According to SevenNet-l3i5 (machine-learned potential), half-Heusler BiNiY in F-43m (remark: without LO-TO splitting) has a highest phonon wavenumber at q = 0 (without LO–TO splitting) of 168 cm-1. According to GGA-PBEsol, Al₃P₂As in P3m1 (remark: without LO-TO splitting) has a highest phonon wavenumber at q = 0 (without LO–TO splitting) of 434 cm-1.